DFT results

At the HSE06//r²SCAN+rVV10 level, the reaction NH2(surface) + 1/2 Br2(g) → Br(surface) + 1/2 N2(g) + H2(g) on AlN(0001) with 75% of the surface Al atoms terminated by NH₂ and 25% by NH₃, after replacement of 6.0 NH₂/nm² with Br (1.00 nm^2 surface supercell) (remark: not checked against measurements; a rebuilt layer, which a real surface needn't reach; the polar slab has an unscreened field) shows a mean reaction energy between zero coverage and this coverage of -0.12 eV.